First-principles data

1. bare TiN(100), reaction C8H17S* + H2 → OctSH + H* at a full inhibitor layer of 1-octanethiol (bound by OctSH → C8H17S* + ½ H2; 5.6 per nm²), 1.78 nm² cell, gas at 10 Pa: transition-state theory on rev-vdW-DF2//r2SCAN+rVV10 (remark: r2SCAN+rVV10 missed its lab check on layers' densities and losses; a higher saddle may lie on the way) log10 of the net turnover frequency in s⁻¹ at 150 °C, neglecting competing reactions -16.1, log10 of the net turnover frequency in s⁻¹ at 250 °C, neglecting competing reactions -10.9, log10 of the net turnover frequency in s⁻¹ at 350 °C, neglecting competing reactions -7.5, log10 of the net turnover frequency in s⁻¹ at 450 °C, neglecting competing reactions -5.3
2. amorphous HfO<sub>2</sub> surface with an OH density of 6.7 nm⁻², reaction Hf(NMe2)4 → HfC8H24N4(H)* (in which the surface's O-H bond parts, with what it took from the surface in brackets; Hf(NMe2)4 = tetrakis(dimethylamido)hafnium) at a full inhibitor layer of isopropanol (bound by iPrOH + OH* → C3H7O* + H2O; 5.0 per nm²), less one molecule per cell,, 1.19 nm² supercell: r2SCAN+rVV10 (remark: one patch of a glass that a learned potential made) q<sub>Bader</sub> of the reacting O atom at the transition state -1.34 e, q<sub>Bader</sub> of the reacting H atom at the transition state 0.55 e, q<sub>Bader</sub> of the reacting N atom at the transition state -1.23 e
3. clean (110) facet of W, tetrakis(dimethylamido)hafnium adsorbed on a full inhibitor layer of phenol (bound by phenol → C6H5O* + ½ H2; 2.7 per nm²), in-plane cell area 1.48 nm², pressure of the gas 10 Pa: transition-state theory on r2SCAN+rVV10 (remark: not checked against measurements; with estimated vibrations) log10 of the equilibrium fractional coverage of the molecular (non-dissociated) precursor state at 250 °C, ignoring its reactions -6.2
4. bare Mo(110), reaction MoCl5 → MoCl4* + Cl* at a full inhibitor layer of hexanethiol (bound by HexSH → C6H13S* + ½ H2; 5.9 per nm²), 1.54 nm² cell: r2SCAN+rVV10 (remark: not checked against measurements; the inhibitors move aside, over an unknown barrier) reaction energy before product desorption, relative to the separated reactants -1.16 eV
5. amorphous MoO3 with 4.1 OH per nm² (a model of molybdenum's native oxide), reaction C4H9S* + H2O → BuSH + OH* at a full inhibitor layer of butanethiol (bound by BuSH + OH* → C4H9S* + H2O; 4.1 per nm²), 1.46 nm² cell, gas at 10 Pa: transition-state theory on r2SCAN+rVV10 (remark: this method missed its lab check on layers' densities and losses; an upper limit; from a constrained structure, not a true saddle; one patch of a glass that a learned potential made; the loss may only thin the layer; with estimated vibrations) log10 of the net turnover frequency in s⁻¹ at 150 °C, neglecting competing reactions -8.0, log10 of the net turnover frequency in s⁻¹ at 250 °C, neglecting competing reactions -5.9, log10 of the net turnover frequency in s⁻¹ at 350 °C, neglecting competing reactions -4.4, log10 of the net turnover frequency in s⁻¹ at 450 °C, neglecting competing reactions -3.3
6. clean (0001) facet of Ru, reaction [C4H11O3Si]H* + Ru(EtCp)2 → [C4H11O3Si]Ru(EtCp)* + EtCpH (Ru(EtCp)2 = bis(ethylcyclopentadienyl)ruthenium) at a full inhibitor layer of butyltrihydroxysilane (bound by Si(nBu)(OH)3 → SiC4H11O3* + ½ H2; 5.1 per nm²), in-plane cell area 1.57 nm², pressure of the gas 10 Pa: transition-state theory on r2SCAN+rVV10 (remark: not checked against measurements; from a constrained structure, not a true saddle; the final products' energy is unknown; with estimated vibrations) log10 of the net turnover frequency in s⁻¹ at 150 °C, neglecting competing reactions -50.6, log10 of the net turnover frequency in s⁻¹ at 250 °C, neglecting competing reactions -41.3, log10 of the net turnover frequency in s⁻¹ at 350 °C, neglecting competing reactions -34.9
7. clean (111) facet of Cu, reaction [C3H7O]* + Hf(NMe2)4 → NMe2* + [C3H7O]Hf(NMe2)3 (Hf(NMe2)4 = tetrakis(dimethylamido)hafnium) at a full inhibitor layer of isopropanol (bound by iPrOH → C3H7O* + ½ H2; 3.4 per nm²), less one molecule per cell,, in-plane cell area 1.48 nm², pressure of the gas 10 Pa: transition-state theory on rev-vdW-DF2//r2SCAN+rVV10 (remark: not checked against measurements; from a constrained structure, not a true saddle; the products lie above the transition state; the top may be a constrained point on the way into the layer; with estimated vibrations) log10 of the net turnover frequency in s⁻¹ at 150 °C, neglecting competing reactions -7.7, log10 of the net turnover frequency in s⁻¹ at 250 °C, neglecting competing reactions -7.2, log10 of the net turnover frequency in s⁻¹ at 350 °C, neglecting competing reactions -6.9
8. SiOCH model surface of methylated a-SiO<sub>2</sub> (2.8 Si-CH<sub>3</sub>/nm², 1.4 OH/nm²), reaction Ru(tmm)(CO)3 → Ru(tmm)(CO)2* + CO (Ru(tmm)(CO)3 = tricarbonyl(trimethylenemethane)ruthenium) at a full inhibitor layer of 1,3-diisopropylimidazol-2-ylidene (bound by IiPr + H* → C9H17N2*; 0.7 per nm²), in-plane cell area 1.45 nm², pressure of the gas 10 Pa: transition-state theory on HSE06-D3(BJ)//r2SCAN+rVV10 (remark: not checked against measurements; from a constrained structure, not a true saddle; one patch of a glass that a learned potential made; the slab may have a lower form; with estimated vibrations) log10 of the net turnover frequency in s⁻¹ at 150 °C, neglecting competing reactions -27.4, log10 of the net turnover frequency in s⁻¹ at 250 °C, neglecting competing reactions -22.3, log10 of the net turnover frequency in s⁻¹ at 350 °C, neglecting competing reactions -18.8
9. hydroxylated hexagonal La2O3(0001), with 10.0 OH per nm², reaction O-H* + MoF6 → O-MoF5* + HF (with that O pulled off the surface in the product's settled form), 1.20 nm² cell, gas at 10 Pa: transition-state theory on optB88-vdW//r2SCAN+rVV10 (remark: r2SCAN+rVV10 missed its lab check on sticking probabilities; a higher saddle may lie on the way; an unconfirmed saddle; an upper limit; includes a surface proton's move; the slab has a lower form; the surface has many forms, and lower ones may exist) log10 of the net turnover frequency in s⁻¹ at 150 °C, neglecting competing reactions -8.5, log10 of the net turnover frequency in s⁻¹ at 250 °C, neglecting competing reactions -4.6, log10 of the net turnover frequency in s⁻¹ at 350 °C, neglecting competing reactions -1.9, log10 of the net turnover frequency in s⁻¹ at 450 °C, neglecting competing reactions 0.0
10. Si(100)-(2×1), with one H on each dimer atom, carrying the product of Si-H* + Ru(cymene)(chd) → Si-Ru(cymene)(chd·H)*, reaction Ru(cymene)(chd·H)* + H2 → RuH(cymene)* + chd·H2, in-plane cell area 1.18 nm², pressure of the gas 10 Pa: transition-state theory on HSE06-D3(BJ)//r2SCAN+rVV10 (remark: not checked against measurements; a lower path may exist; the precursor's own reaction is doubtful; the saddle may be that of another motion) Arrhenius activation energy of the surface reaction starting from the adsorbed state at 250 °C 1.06 eV, log10 of the forward rate constant from the adsorbed state (s⁻¹) at 250 °C 2.0, log10 of the backward rate constant (s⁻¹) at 250 °C 2.9, log10 of the reaction probability at 250 °C -9.9
11. bare amorphous Al2O3, reaction Hf(OtBu)4 → Hf(OtBu)3* + OtBu* (Hf(OtBu)4 = tetrakis(tert-butoxo)hafnium), 1.11 nm² cell, gas at 10 Pa: transition-state theory on r2SCAN+rVV10 (remark: this method missed its lab check on sticking probabilities; an upper limit; crowded by its periodic images; no saddle was found; one patch of a glass that a learned potential made) log10 of the net turnover frequency in s⁻¹ at 150 °C, neglecting competing reactions 4.1, log10 of the net turnover frequency in s⁻¹ at 250 °C, neglecting competing reactions 4.0, log10 of the net turnover frequency in s⁻¹ at 350 °C, neglecting competing reactions 4.0, log10 of the net turnover frequency in s⁻¹ at 450 °C, neglecting competing reactions 4.0
12. β-Si3N4(0001) with 6.0 OH and 6.0 NH per nm², carrying the product of O-H* + Mo(PhEt)2 → O-Mo(PhEt)(PhEt·H)*, H2 adsorbed, 1.50 nm² supercell: optB88-vdW//r2SCAN+rVV10 (remark: not checked against measurements; the reference surface relaxed to a lower form; the slab has a lower form) E<sub>ads</sub> of the molecule (negative = bound) -0.10 eV
13. H-terminated Si<sub>0.5</sub>Ge<sub>0.5</sub>(100)-(2×1) (one H per dimer atom), reaction Si-H* + MoO2Cl2 → Si-(MoO2Cl2·H)*, in-plane cell area 1.22 nm², pressure of the gas 10 Pa: transition-state theory on rev-vdW-DF2//r2SCAN+rVV10 (remark: this method missed its lab check on sticking probabilities; one random arrangement of the alloy; with estimated vibrations) Arrhenius activation energy of the surface reaction starting from the adsorbed state at 250 °C 0.57 eV, log10 of the forward rate constant from the adsorbed state (s⁻¹) at 250 °C 6.7, log10 of the backward rate constant (s⁻¹) at 250 °C 5.5, log10 of the site-normalised forward rate (s⁻¹) at 250 °C, reverse step neglected -3.0
14. hydroxylated monoclinic ZrO2(-111), with 4.5 bridging OH per nm², carrying the product of O-H* + Mo(MeCp)(CO)2(NO) → O-Mo(CO)2(NO)* + MeCpH, H2 adsorbed, 1.33 nm² supercell: transition-state theory on ωB97M-V//r2SCAN+rVV10 (remark: not checked against measurements; the reference surface relaxed to a lower form) common logarithm of k<sub>des</sub> in s⁻¹ for the molecularly adsorbed species leaving intact at 150 °C 12.1, common logarithm of k<sub>des</sub> in s⁻¹ for the molecularly adsorbed species leaving intact at 250 °C 12.1, common logarithm of k<sub>des</sub> in s⁻¹ for the molecularly adsorbed species leaving intact at 350 °C 12.1, common logarithm of k<sub>des</sub> in s⁻¹ for the molecularly adsorbed species leaving intact at 450 °C 12.0
15. clean (111) facet of Pt, reaction Ru(tmm)(CO)3 → Ru(tmm)(CO)2* + CO* (Ru(tmm)(CO)3 = tricarbonyl(trimethylenemethane)ruthenium) at a full inhibitor layer of butylphosphonic acid (bound by BuPO3H2 → PC4H10O3* + ½ H2; 4.8 per nm²), less one molecule per cell,, 1.67 nm² supercell: optB88-vdW//r2SCAN+rVV10 (remark: not checked against measurements; the reference layer relaxed to a lower form) reaction energy before product desorption, relative to the separated reactants -0.68 eV
16. disordered RuO<sub>2</sub> layer on Ru(0001), with 3.8 OH per nm² (a model of ruthenium's native oxide), reaction [C4H9O3P]H* + Ru(EtCp)2 → [C4H9O3P]Ru(EtCp)* + EtCpH (Ru(EtCp)2 = bis(ethylcyclopentadienyl)ruthenium) at a full inhibitor layer of butylphosphonic acid (bound by BuPO3H2 + OH* → PC4H10O3* + H2O; 3.8 per nm²), less one molecule per cell,, 1.57 nm² supercell: optB88-vdW//r2SCAN+rVV10 (remark: not checked against measurements; from a constrained structure, not a true saddle; its electronic state is in doubt; one patch of a glass that a learned potential made; the reference layer relaxed to a lower form) E<sub>TS</sub> relative to the separated reactants 1.00 eV, activation barrier from the adsorbed state 2.25 eV